[LAK on r2SCAN geometries] am-InGaZnO4, O atom (bonded to 1 In, 1 Ga and 1 Zn; 4.00 Å from the defect) at interstitial H (charge -1; as a hydroxyl; nearest metals Ga at 2.4 Å, Zn at 2.6 Å, In at 2.8 Å, Ga at 3.1 Å and Zn at 3.3 Å) (remark: such values missed their lab check; a learned potential made the glass; metals trap two of the electrons, and in HSE06 such forms are almost never as stable as charge +1; includes a lasting rearrangement of the glass): ¹⁷O quadrupolar coupling constant C_Q = 4.22 MHz